According to r2SCAN meta-GGA, cubic Y12Co6Cu (Im-3, No. 204) has a mean Y Bader volume of 20.2 Å^3, a mean Co Bader volume of 25.6 Å^3 and a mean Cu Bader volume of 38.6 Å^3.
At the r2SCAN meta-GGA level, tetragonal Zr4AlAs (P4/mcc, No. 124) shows a formation energy per atom of -0.7 eV atom⁻¹.
At the r2SCAN meta-GGA level, orthorhombic MgRhSn2 (Cmcm, No. 63) shows a Rh 4d contribution to N(EF) in states per eV per Rh atom of 0.36, a Sn 5s contribution to N(EF) in states per eV per Sn atom of 0.052 and a Sn 5p contribution to N(EF) in states per eV per Sn atom of 0.29.
At the r2SCAN meta-GGA level, tetragonal Sr2MgCu4Si3 (P-4m2, No. 115) shows a DOS(EF) of 0.36 per eV per atom.